{"compound": "melt-quenched amorphous InGaZnO₄ (quench rate 3 K/ps)", "system": "O atom (neighbours Ga at 1.84 Å (which has 4 O), Ga at 1.85 Å (4 O), Zn at 2.06 Å (5 O); H at 2.27 Å; 2.27 Å from the defect) at an O vacancy holding one H (charge -1; as H on metal; the missing O was bonded to 3 In; nearest metals In at 1.9 Å, In at 1.9 Å, In at 2.0 Å, Zn at 2.9 Å and Ga at 3.5 Å)", "method": "r²SCAN ΔSCF", "remark": "not checked against measurements; a learned potential made the glass; metals trap two of the electrons, and in HSE06 such forms are almost never as stable as charge +1; includes a lasting rearrangement of the glass; without the cell's charged background, about 0.2 eV higher per unit of positive charge", "oxygen 1s core-level binding energy minus its mean value in the film without defects [eV]": -0.09}